First-principles data

| Formula | Case | Functional | Remark | Base-10 logarithm of the rate constant (s⁻¹) at 100 °C, with the adsorbed state as the initial state | Base-10 logarithm of the rate constant (s⁻¹) at 200 °C, with the adsorbed state as the initial state | Base-10 logarithm of the rate constant (s⁻¹) at 300 °C, with the adsorbed state as the initial state | Base-10 logarithm of the rate constant (s⁻¹) at 400 °C, with the adsorbed state as the initial state |
|---|---|---|---|---|---|---|---|
| α-cristobalite SiO2(101) surface with a single-silanol density of 4.9 nm⁻² | reaction O-AlMe2* + O3 → O-AlMe(OOOMe)* (oxidant's insertion; following O-H* + AlMe3 → O-AlMe2* + CH4; the grafted Al is bonded to one O and one OH of the surface), surface cell area 1.63 nm² | transition-state theory on r2SCAN+rVV10 | not checked against measurements; a barrierless path may exist; a lower path may exist; one determinant describes ozone poorly; the surface has already gained unpaired spins | 11.0 | 11.2 | 11.3 | 11.4 |